Simulation summary

[r2SCAN+SOC] WCu4 in I4/m: mean density of states in a window of roughly ±0.2 eV centred on E_F = 0.631 states/eV per atom
[DFT-PBEsol] CsInTe2 in I-4m2: compression modulus = 23 GPa
[DFT-r2SCAN] ordered Ba0.5Sr0.5 in Pm-3m: electron-phonon resistivity at 300 K = 42.5 μΩ·cm
[DFT-r2SCAN] ordered Ga0.25Al0.75P0.75Sb0.25 in Pmm2 (remark: doubtful): average high-frequency dielectric constant = 8.739, n_avg (long-wavelength limit, mean over directions) = 2.956
[PBEsol+DMFT] RuPt2Zn in P4/mmm: largest lasting magnetic moment of any d shell in the paramagnetic regime = 0.334 μ_B, maximum instantaneous local moment of a d shell = 1.554 μ_B, quasiparticle mass enhancement = 1.237
[DFT-r2SCAN] FrScSe2 in R-3m: static k value = 14.8
[GW (G₀W₀@HSE06)] Ca6Se3O2 in C2/m, -0.5% biaxial strain in the (001) plane: theoretical min. direct gap = 1.779 eV
[DFT (LDA)] ordered TiPtSn0.5Si0.5 in P-4m2: enthalpy of mixing ΔH_mix from the F-43m end members TiPtSn and TiPtSi = 20.16 meV/atom
[DFT-r2SCAN] NaSrTeI in R3m: atomic volume = 37.1 Å3/atom
[PET-MAD-S 1.6 (machine-learned potential)] PbTi2O5 in Pmmn: atomic volume = 13.3 Å3/atom
[PET-OMat-S (machine-learned potential)] ordered AgIn0.5Ga0.5Te2 in I-4 (remark: without LO-TO splitting): ω_max(Γ) = 183 1/cm
[PET-MAD-S 1.6 (machine-learned potential)] TiMo5IrAg in Pmm2: formation enthalpy = 0.06 eV atom⁻¹
[r2SCAN+D3(BJ)] ordered AgCl0.75Br0.25 in I-42m (remark: without LO-TO splitting): ω_max(Γ) = 204 1/cm
[MS2] Na2SrAsF in P4/mmm: atomic volume = 21.1 Å3/atom
[DFT-r2SCAN] Ba2Ir2Zn in Immm: atomic volume = 25.0 Å3/atom
[DFT (LDA)] La2AgAl7 in P4mm: theoretical E_g = 0.00 eV